Simulation summary

formula  symmetry  system  theory  remark  result
the gas-phase dissociative ionization e⁻ + RuCl(CO) → Ru(CO) + Cl⁺ + 2 e⁻  -  -  ωB97M-V//ωB97X-D3(BJ)  not checked against measurements; a ground state's spin is unsure  thermochemical threshold at 0 K 16.56 eV
monoclinic hafnium(IV) oxide  P2_1/c, No. 14  (Nb_{Hf} + V_{O}) complex, O site with 4 Hf ligands, mean bond length 2.20 Å, net spin moment 2 μB when the charge is -1 and 1 μB when it is -2  r²SCAN  the host also self-traps holes; such energies were too low in their lab check  vertical emission energy for radiative capture of a hole by the defect in charge state -2 3.75 eV